Calculated properties

Crystal  Symmetry  Case  Functional  Remark  Result
InGaZnO₄ with an amorphous structure  -  reaction Zn-O + HF → Zn-F + H-O of one molecule with one Zn-O bond, one 2.05 Å bond, chosen for its low-lying saddle point, between the attacked Zn (bonded to 4 O) and the leaving O (bonded to 2 Ga and 2 Zn, at 99°, 113° and 126° to the bond)  PBE0-D3(BJ) on r2SCAN+rVV10 geometries  the same calculation in r2SCAN+rVV10 missed its lab check on reaction energies; a learned potential made the glass; other bonds change too; the search is unsure in glasses with a metal; the molecule falls apart with no barrier  ΔrE relative to the infinitely separated molecule and glass, negative if exoergic -0.31 eV
gas-phase reaction SiCl3N(CH3)2 → SiCl3NCH3 + CH3  -  -  ωB97M-V//PBE0-D3(BJ)  -  molar enthalpy of reaction at 298 K 366.1 kJ/mol
Nb substituting for Ta at a (112̄0)-oriented 180° domain wall in R3c LiTaO₃  -  Y wall, q = 0, defect at rhombohedral fractional coordinates (0, 0, 0) of the non-polar parent, wall area per defect 81 Å²  LDA on r2SCAN+rVV10 geometries  not checked against measurements  energy barrier for the domain wall to step through the defect in the easier direction 0.131 eV; activation energy of the single wall step that crosses the defect, taken in the harder direction 0.131 eV; largest overall uphill energy for the domain wall to get past the defect, easier of the two directions 0.151 eV; overall migration barrier of the domain wall past the defect in the harder direction 0.151 eV; clean-wall barrier for an equal wall area 0.126 eV
a single Cu adatom on Cu(100) with Ru in a quarter of its top layer  -  -  PBEsol  the added element's arrangement is assumed  d_min(adatom–Cu) at the lowest-energy adsorption site 2.39 Å; vertical adatom height in the most favourable adsorption site, referenced to the clean surface's outermost atom 1.56 Å; Bader charge at the lowest-energy site 0.03 e; adatom spin moment magnitude (Hirshfeld) at the preferred adsorption site 0.00 μB
an adlayer of atomic Al on Rh(211)  -  1.07 nm² cell  rev-vdW-DF2  -  eΦ at an adsorbate coverage of 7.5 per nm² 4.51 eV; Δq_Bader per adsorbate (mean, negative for electron gain) at 7.5 nm⁻² 1.27 e; eΦ at an adsorbate coverage of 11.2 per nm² 4.43 eV; Δq_Bader per adsorbate (mean, negative for electron gain) at 11.2 nm⁻² 1.16 e; eΦ at an adsorbate coverage of 15.0 per nm² 4.48 eV; Δq_Bader per adsorbate (mean, negative for electron gain) at 15.0 nm⁻² 1.04 e
otherwise bare InP(110)  -  reaction Ga(CH3)2* → GaCH3* + CH3(g) (desorption of a radical) at a surface P atom, 1.47 nm² supercell  r2SCAN+rVV10  -  length of the Ga-C bond before it breaks 1.96 Å
the reaction CH3CHCH2* → CH3CCH2* + H* on Co(0001)  -  -  optB88-vdW//rev-vdW-DF2  not checked against measurements  reaction energy with each species adsorbed separately 0.15 eV
TiOsGe  Ima2  r2SCAN structure, axes c < a < b  r2SCAN + Boltzmann transport with a constant relaxation time  this method missed its lab check on Hall coefficients for a constant mean free path; the mean Hall coefficient's sign depends on the scattering that is assumed; so anisotropic that a polycrystal's value can lie far from the mean  ordinary low-field Hall coefficient RH for B ∥ a at 295 K (negative for electrons) -9.06 ×10⁻¹⁰ m³/C; ordinary low-field Hall coefficient RH for B ∥ b at 295 K (negative for electrons) 5.74 ×10⁻¹⁰ m³/C; 295 K low-field ordinary Hall coefficient (B along c, electrons negative, holes positive) -2.92 ×10⁻¹⁰ m³/C; low-field ordinary Hall constant at 295 K, averaged over field directions (positive if hole-like) -2.08 ×10⁻¹⁰ m³/C